Simulation summary

rev-vdW-DF2 gives outward diffusion of F at the Si/Ti-terminated C54-TiSi2(131) surface (axes a < b < c, the most weakly bound atom of an adsorbed layer of 9.5 F atoms/nm² (7 per cell), with the others left on the surface, from its most stable site up to 2.15 Å deep to that on the surface) (remark: not checked against measurements; metastable, as a structure with a displaced host atom lies over 1 eV lower; rough, as the saddle is mainly a motion of other atoms; the saddle leads to a state with another adatom moved) a zero-point energy correction to the barrier of -0.02 eV and a prefactor of the rate constant at 300 °C of 5.8e+12 s⁻¹.